Calculated properties

r²SCAN with spin–orbit coupling + Boltzmann transport with a constant mean free path predicts that C14 Laves phase YRe2 (r2SCAN structure) (remark: the same calculation in r2SCAN missed its lab check; the mean Hall coefficient's sign depends on the scattering that is assumed) has an ordinary weak-field Hall coefficient at 295 K (negative if electron-like) (field along a) of 0.163 ×10⁻¹⁰ m³/C, an ordinary weak-field Hall coefficient at 295 K (negative if electron-like) (field along c) of 0.971 ×10⁻¹⁰ m³/C and an ordinary weak-field Hall coefficient at 295 K (negative if electron-like) (averaged over directions) of 0.432 ×10⁻¹⁰ m³/C.
r²SCAN + Boltzmann transport with electron-phonon scattering gives CuAuSn in #139 (remark: this method missed its lab check on Hall coefficients for a constant mean free path) an ordinary weak-field Hall coefficient at 295 K (negative if electron-like) (field along a) of -1.41 ×10⁻¹⁰ m³/C, an ordinary weak-field Hall coefficient at 295 K (negative if electron-like) (field along c) of -0.845 ×10⁻¹⁰ m³/C, an ordinary weak-field Hall coefficient at 295 K (negative if electron-like) (averaged over directions) of -1.22 ×10⁻¹⁰ m³/C and a phonon-limited Hall mobility at 295 K (from the means over directions) of 11 cm²/(V s).
r²SCAN + Boltzmann transport with a constant relaxation time predicts that Y2Ni12As7 in #174 (r2SCAN structure) (remark: this method missed its lab check on Hall coefficients for a constant mean free path; so anisotropic that a polycrystal's value can lie far from the mean) has an ordinary weak-field Hall coefficient at 295 K (negative if electron-like) (field along a) of 3.57 ×10⁻¹⁰ m³/C, an ordinary weak-field Hall coefficient at 295 K (negative if electron-like) (field along c) of 4.50 ×10⁻¹⁰ m³/C and an ordinary weak-field Hall coefficient at 295 K (negative if electron-like) (averaged over directions) of 3.88 ×10⁻¹⁰ m³/C.
r²SCAN with spin–orbit coupling + Boltzmann transport with a constant relaxation time gives Na3Hg2 in #136 (r2SCAN structure) (remark: the same calculation in r2SCAN missed its lab check on Hall coefficients for a constant mean free path; so anisotropic that a polycrystal's value can lie far from the mean) an ordinary weak-field Hall coefficient at 295 K (negative if electron-like) (field along a) of 3.39 ×10⁻¹⁰ m³/C, an ordinary weak-field Hall coefficient at 295 K (negative if electron-like) (field along c) of -14.4 ×10⁻¹⁰ m³/C and an ordinary weak-field Hall coefficient at 295 K (negative if electron-like) (averaged over directions) of -2.53 ×10⁻¹⁰ m³/C.
LAK + Boltzmann transport with a constant mean free path gives ScPtGa in #62 (r2SCAN structure, axes b < a < c) (remark: the same calculation in r2SCAN missed its lab check; a component's sign depends on the scattering that is assumed; so anisotropic that a polycrystal's value can lie far from the mean) an ordinary weak-field Hall coefficient at 295 K (negative if electron-like) (field along a) of 3.19 ×10⁻¹⁰ m³/C, an ordinary weak-field Hall coefficient at 295 K (negative if electron-like) (field along b) of -0.202 ×10⁻¹⁰ m³/C, an ordinary weak-field Hall coefficient at 295 K (negative if electron-like) (field along c) of -0.702 ×10⁻¹⁰ m³/C and an ordinary weak-field Hall coefficient at 295 K (negative if electron-like) (averaged over directions) of 0.761 ×10⁻¹⁰ m³/C.
PBEsol + Boltzmann transport with a constant relaxation time predicts that Ni3ZnB2 in #12 (r2SCAN structure, axes b < c < a) (remark: the same calculation in r2SCAN missed its lab check on Hall coefficients for a constant mean free path) has an ordinary weak-field Hall coefficient at 295 K (negative if electron-like) (averaged over directions) of 0.812 ×10⁻¹⁰ m³/C.
r²SCAN with spin–orbit coupling + Boltzmann transport with a constant relaxation time predicts that pašavaite (Pd3Pb2Te2) (r2SCAN structure, axes a < c < b) (remark: the same calculation in r2SCAN missed its lab check on Hall coefficients for a constant mean free path) has an ordinary weak-field Hall coefficient at 295 K (negative if electron-like) (field along a) of 2.54 ×10⁻¹⁰ m³/C, an ordinary weak-field Hall coefficient at 295 K (negative if electron-like) (field along b) of -6.70 ×10⁻¹⁰ m³/C, an ordinary weak-field Hall coefficient at 295 K (negative if electron-like) (field along c) of -4.53 ×10⁻¹⁰ m³/C and an ordinary weak-field Hall coefficient at 295 K (negative if electron-like) (averaged over directions) of -2.90 ×10⁻¹⁰ m³/C.
r²SCAN + Boltzmann transport with electron-phonon scattering predicts that Zr2Cd in I4/mmm (remark: this method missed its lab check on Hall coefficients for a constant mean free path) has an ordinary weak-field Hall coefficient at 295 K (negative if electron-like) (field along a) of 9.54 ×10⁻¹⁰ m³/C, an ordinary weak-field Hall coefficient at 295 K (negative if electron-like) (field along c) of 0.304 ×10⁻¹⁰ m³/C, an ordinary weak-field Hall coefficient at 295 K (negative if electron-like) (averaged over directions) of 6.46 ×10⁻¹⁰ m³/C and a phonon-limited Hall mobility at 295 K (from the means over directions) of 16 cm²/(V s).
r²SCAN + Boltzmann transport with electron-phonon scattering predicts that full-Heusler Ni2HfSn in #225 (remark: this method missed its lab check on Hall coefficients for a constant mean free path) has an ordinary weak-field Hall coefficient at 295 K (negative if electron-like) of 3.20 ×10⁻¹⁰ m³/C and a phonon-limited Hall mobility at 295 K of 8.6 cm²/(V s).
PBEsol + Boltzmann transport with a constant relaxation time predicts that Ca5Pd6Ge6 in Im-3m (r2SCAN structure) (remark: the same calculation in r2SCAN missed its lab check on Hall coefficients for a constant mean free path; the mean Hall coefficient's sign depends on the scattering that is assumed) has an ordinary weak-field Hall coefficient at 295 K (negative if electron-like) of -0.350 ×10⁻¹⁰ m³/C.
r²SCAN with spin–orbit coupling + Boltzmann transport with a constant relaxation time gives B2 LuAu in #221 (r2SCAN structure) (remark: the same calculation in r2SCAN missed its lab check on Hall coefficients for a constant mean free path) an ordinary weak-field Hall coefficient at 295 K (negative if electron-like) of 0.727 ×10⁻¹⁰ m³/C.
LAK + Boltzmann transport with a constant relaxation time predicts that LaIn3 in #221 (r2SCAN structure) (remark: the same calculation in r2SCAN missed its lab check on Hall coefficients for a constant mean free path; the mean Hall coefficient's sign depends on the scattering that is assumed) has an ordinary weak-field Hall coefficient at 295 K (negative if electron-like) of -3.50 ×10⁻¹⁰ m³/C.
r²SCAN + Boltzmann transport with a constant relaxation time predicts that LuCoGa5 in #123 (r2SCAN structure) (remark: this method missed its lab check on Hall coefficients for a constant mean free path; the mean Hall coefficient's sign depends on the scattering that is assumed) has an ordinary weak-field Hall coefficient at 295 K (negative if electron-like) (field along a) of 0.894 ×10⁻¹⁰ m³/C, an ordinary weak-field Hall coefficient at 295 K (negative if electron-like) (field along c) of -2.74 ×10⁻¹⁰ m³/C and an ordinary weak-field Hall coefficient at 295 K (negative if electron-like) (averaged over directions) of -0.316 ×10⁻¹⁰ m³/C.
r²SCAN + Boltzmann transport with a constant relaxation time predicts that Pd2In in Pnma (r2SCAN structure, axes b < a < c) (remark: this method missed its lab check on Hall coefficients for a constant mean free path; the mean Hall coefficient's sign depends on the scattering that is assumed; so anisotropic that a polycrystal's value can lie far from the mean) has an ordinary weak-field Hall coefficient at 295 K (negative if electron-like) (field along a) of 0.698 ×10⁻¹⁰ m³/C, an ordinary weak-field Hall coefficient at 295 K (negative if electron-like) (field along b) of -1.66 ×10⁻¹⁰ m³/C, an ordinary weak-field Hall coefficient at 295 K (negative if electron-like) (field along c) of 1.38 ×10⁻¹⁰ m³/C and an ordinary weak-field Hall coefficient at 295 K (negative if electron-like) (averaged over directions) of 0.139 ×10⁻¹⁰ m³/C.
HSE06 + Boltzmann transport with a constant mean free path gives LaCu2Ge2 in I4/mmm (r2SCAN structure) (remark: the same calculation in r2SCAN missed its lab check) an ordinary weak-field Hall coefficient at 295 K (negative if electron-like) (field along a) of 4.63 ×10⁻¹⁰ m³/C, an ordinary weak-field Hall coefficient at 295 K (negative if electron-like) (field along c) of 1.56 ×10⁻¹⁰ m³/C and an ordinary weak-field Hall coefficient at 295 K (negative if electron-like) (averaged over directions) of 3.60 ×10⁻¹⁰ m³/C.
r²SCAN + Boltzmann transport with a constant mean free path gives LiSr2Ge3 in Fddd (r2SCAN structure, axes a < b < c) (remark: this method missed its lab check; its Fermi surface is small, so slight doping could change this greatly; the bands' parts of the mean Hall coefficient nearly cancel, so unequal scattering could change even its sign; so anisotropic that a polycrystal's value can lie far from the mean) an ordinary weak-field Hall coefficient at 295 K (negative if electron-like) (field along a) of 126 ×10⁻¹⁰ m³/C, an ordinary weak-field Hall coefficient at 295 K (negative if electron-like) (field along b) of 69.0 ×10⁻¹⁰ m³/C, an ordinary weak-field Hall coefficient at 295 K (negative if electron-like) (field along c) of -134 ×10⁻¹⁰ m³/C and an ordinary weak-field Hall coefficient at 295 K (negative if electron-like) (averaged over directions) of 20.2 ×10⁻¹⁰ m³/C.